Simulation summary

LaZn2Al3 (space group P6/mmm, #191) / DFT-r2SCAN / free-carrier plasma frequency: 5.94 eV / root-mean-square Fermi velocity: 7.12 ×10⁵ m/s / figure of merit ρ_0λ: 10.7 ×10⁻¹⁶ Ω m² / ω_p,min: 5.78 eV / highest plasma frequency ω_p in any direction: 6.02 eV / product of resistivity and electron mean free path along the most favourable axis: 10.6 ×10⁻¹⁶ Ω m²
Sc4Sn (space group Imma, #74) / DFT-r2SCAN / DOS(E_F) (with SOC): 0.77 per eV per atom
C18H15NO6 (space group P-1, #2) / r2SCAN+rVV10 / electron effective mass at 9° from the a axis: 2.5 m_0 / effective electron mass at 11° to the b* axis: 13 m_0
V12RhAl3 (space group Pmmm, #47) / DFT-r2SCAN / mass per unit volume: 6.09 g/cm3
BaN4 (space group P-1, #2) / DFT-r2SCAN / density of states at the Fermi level: 0.45 per eV per atom
Na3Y2NpS6 (space group C2/m) / DFT-r2SCAN / principal EFG component V_zz at the Y site: 1.43 ×10²¹ V/m² / yttrium electric field gradient (EFG) asymmetry parameter: 0.23
Y6As3TeSe2 (space group C2/m, #12) / r2SCAN+rVV10 / computed band gap E_g: 0.0 eV
CoHf3S6 (space group R-3, #148) / DFT-r2SCAN / magnetic moment on the cobalt atom: 1.83 μB
Tl2RuBr6 (space group C2/m, #12) / r2SCAN+rVV10 / Ru spin moment magnitude (with SOC): 1.32 μB
Ca2NiRuGe2 (space group P-4m2, #115) / DFT-r2SCAN / hyperbolic window width: 0.00 eV / absorptive part ε_2 of the interband dielectric function averaged from 800 to 2500 nm: 23
inverse spinel Mg2TiO4 (space group Imma, #74) / DFT-r2SCAN / elastic stiffness constant C11: 253 GPa / elastic stiffness constant C12: 69.7 GPa / elastic stiffness constant C13: 132 GPa / elastic stiffness constant C22: 334 GPa / elastic stiffness constant C23: 117 GPa / elastic stiffness constant C33: 224 GPa
CaPd4As2 (space group Cmmm, #65) / DFT-r2SCAN / volume-normalized absorption cross section of a small nanosphere in water (400–700 nm): 21 μm²/μm³ / volume-normalized absorption cross section of a small nanosphere in water (700–1350 nm): 6.5 μm²/μm³